Simulation summary

Task: estimate the r²SCAN result for Ga2InMg3Gd3 (P-62m).
Answer: resistivity times mean free path along worst axis 198 ×10⁻¹⁶ Ω m²

Q: What does r²SCAN give for AlAu3Y4 (Pmm2)?
A: The resistivity times mean free path along worst axis is 54.6 ×10⁻¹⁶ Ω m².

Task: estimate the r²SCAN+U result for Mn3V(PO4)6 (R3).
Answer: resistivity times mean free path along worst axis 177 ×10⁻¹⁶ Ω m² and spin polarisation of current 98 %

Task: estimate the r²SCAN result for Rh2La3Si4 (C2/m).
Answer: resistivity times mean free path along worst axis 33.4 ×10⁻¹⁶ Ω m²

Q: What does r²SCAN give for Cu5Pd4 (Immm)?
A: The resistivity times mean free path along worst axis is 12.7 ×10⁻¹⁶ Ω m².

Q: What does r²SCAN give for Mg6GaBi (Amm2)?
A: The resistivity times mean free path along worst axis is 16.8 ×10⁻¹⁶ Ω m².

Q: What does r²SCAN give for Sc6Ag3Zn (P21/m)?
A: The resistivity times mean free path along worst axis is 41.5 ×10⁻¹⁶ Ω m².

Q: What does r²SCAN give for In3AuMg12 (P4/mmm)?
A: The resistivity times mean free path along worst axis is 15.7 ×10⁻¹⁶ Ω m².

Task: estimate the r²SCAN result for YNi4Sn6 (I-42m).
Answer: resistivity times mean free path along worst axis 24.8 ×10⁻¹⁶ Ω m²

Q: What does r²SCAN give for Zn8Ni4Mg (I4/mmm)?
A: The resistivity times mean free path along worst axis is 16.3 ×10⁻¹⁶ Ω m².

Q: What does r²SCAN give for Ni6GeTe2 (I4mm)?
A: The resistivity times mean free path along worst axis is 43.1 ×10⁻¹⁶ Ω m² and the spin polarisation of current is 18 %.

Q: What does r²SCAN give for Zr3Ru3SiP2 (P-62m)?
A: The resistivity times mean free path along worst axis is 28.8 ×10⁻¹⁶ Ω m².

Q: What does r²SCAN give for Au5Mg4Sc (P4/mmm)?
A: The resistivity times mean free path along worst axis is 12.8 ×10⁻¹⁶ Ω m².

Task: estimate the r²SCAN result for TaY3B7 (Cmcm).
Answer: resistivity times mean free path along worst axis 51.5 ×10⁻¹⁶ Ω m²

Task: estimate the r²SCAN result for NiMg5Y (Cmcm).
Answer: resistivity times mean free path along worst axis 26.9 ×10⁻¹⁶ Ω m²

Task: estimate the r²SCAN result for ZrSc3N4 (Cmmm).
Answer: resistivity times mean free path along worst axis 17.7 ×10⁻¹⁶ Ω m²

Task: estimate the r²SCAN result for Sn3Au2 (C2/m).
Answer: resistivity times mean free path along worst axis 27.1 ×10⁻¹⁶ Ω m²

Task: estimate the r²SCAN result for Sn4AuPd2 (C2/m).
Answer: resistivity times mean free path along worst axis 21.3 ×10⁻¹⁶ Ω m²

Task: estimate the r²SCAN result for NiFeV2 (P4/mmm).
Answer: resistivity times mean free path along worst axis 7.78 ×10⁻¹⁶ Ω m² and spin polarisation of current -38 %

Q: What does r²SCAN give for Rh3B2 (Fdd2)?
A: The resistivity times mean free path along worst axis is 11.6 ×10⁻¹⁶ Ω m².

Task: estimate the r²SCAN result for MgNiGa6 (R-3m).
Answer: resistivity times mean free path along worst axis 15.1 ×10⁻¹⁶ Ω m²

Task: estimate the r²SCAN result for SnAlSc2C (P4/mmm).
Answer: resistivity times mean free path along worst axis 15.4 ×10⁻¹⁶ Ω m²

Task: estimate the r²SCAN result for Sc4SiSe2 (Cmcm).
Answer: resistivity times mean free path along worst axis 38.9 ×10⁻¹⁶ Ω m² and spin polarisation of current 11 %

Task: estimate the r²SCAN result for Al4Pt3Pd (R3).
Answer: resistivity times mean free path along worst axis 35.4 ×10⁻¹⁶ Ω m²